First-principles data

We ran TASK on a niobium-on-indium substitution (Nb_In) in tetragonal AgInS2 (1 of 10 replaced) and found that its net spin moment of the cell is 2 μB and its largest spin moment on one atom is 1.387 μB. We ran rMS-RPBEl on neutral beryllium on the zinc site (Be_Zn) in BeMgO4Zn2 in I-42m, tetragonal (40 atoms/cell) and found that its calculated widest gap near the Fermi level is 2.553 eV and its calculated gap between filled and empty levels is 2.553 eV. We ran DFT-r2SCAN on a silicon-on-zinc substitution (Si_Zn) in lithium niobate-type GeO3Zn (1 of 8 replaced) and found that its calculated widest gap near the Fermi level is 1.485 eV and its calculated gap between filled and empty levels is 1.485 eV. We ran DFT-r2SCAN on Br substituting for Te (next to 1 Ac, 3 Na and 2 Sb) in Na2AcSbTe4 in P2/m (1 in 16) and found that its lattice constant a is 7.924 Å, its lattice constant b is 4.715 Å, its lattice constant c is 7.939 Å, its mean distance from the doped site to its 6 nearest neighbours is 3.357 Å and its change in volume per atom is 0.920 %.